First-principles data

Q: What does GGA-PBEsol give for the (100) surface plane of tetragonal intermetallic MgPt5Al2 (I4/mmm, no. 139) (4.0-Å-thick slab)?
A: The work function φ is 4.69 eV.

Task: estimate the rVV10 result for a 2D sheet of triclinic CoSb2F12 (P-1, no. 2) (layer count 1).
Answer: EA 7.28 eV

Q: What does HSE give for tin-site bismuth (Bi_Sn) in triclinic francium tin telluride FrSnTe3 (P-1, no. 2) (1 of 6 replaced) (remark: doubtful: it includes the strain energy of another functional's geometry)?
A: The energy of substitution is 1.03 eV.

Task: estimate the HISS result for hexagonal intermetallic Sr5Ca (P-62m, no. 189).
Answer: electronic DOS in a window of about ±0.4 eV centered on the Fermi energy 1.174 states/eV per atom, Hill shear modulus 6.43 GPa, polycrystalline Young's modulus (Hill) 16.41 GPa, elastic constant C11 21.08 GPa, elastic constant C12 9.78 GPa and elastic constant C13 4.48 GPa

Q: What does HSE give for neutral calcium on the zinc site (Ca_Zn) in monoclinic intermetallic Ca6ZnAl (C2/m, no. 12) (32-atom supercell, referenced to the pure elements) (remark: doubtful: it includes the strain energy of another functional's geometry)?
A: The E_f is 0.76 eV.

Q: What does GGA-PBEsol give for zinc-site selenium (Se_Zn) in ecandrewsite (ZnTiO3) (1 of 8 replaced)?
A: The energy of substitution is 4.30 eV.

Task: estimate the HSE06+D3 result for a 2D sheet of triclinic ZrS2I2 (P-1, no. 2) (3 layers thick).
Answer: EA 4.36 eV

Task: estimate the HSE result for the (010) surface plane of monoclinic MgCd2STe2 (Cm, no. 8) (11.0-Å-thick slab).
Answer: VBM depth below vacuum 6.19 eV